Simulation summary

Within PBEsol, the band of the O-H stretch of hydrogen-bonded OH bonded to Si (the 2nd highest in wavenumber of 3 such; one mode per cell) at the reacting site before the step O-H* + (O)2Hf(NEtMe)2* → (O)3Hf(NEtMe)* + HNEtMe (earlier: Hf(NEtMe)4 binds at O-H and loses NEtMe as HNEtMe, then the grafted group loses NEtMe as HNEtMe to another O-H) on amorphous SiO2 with 4.1 OH/nm² (1.5 nm² per periodic cell) (remark: one small patch, and a learned potential made the glass) is found to have a mean internuclear distance r of the bonds taking part in the stretch of 0.992 Å.